F-terminated amorphous HfO2 (6.7 F nm⁻²), surface F atom (bonded to Hf; accepting an H bond from Br; 1.5 Å below the adsorbate-free surface's top heavy atom) beside intact adsorbed HBr, θ = 0.84 nm⁻²
functional: HSE06 ΔSCF on r2SCAN+rVV10 geometries
remark: its lab check passed, but had no case like this; one small patch, and a learned potential made the glass; the surface is metastable, as it has a lower form; at best metastable, as a reacted form is lower; a bond of the surface opens
binding energy Eb of the fluorine 1s level with respect to the vacuum level of the surface without adsorbates (calibrated to one measured line): 691.40 eV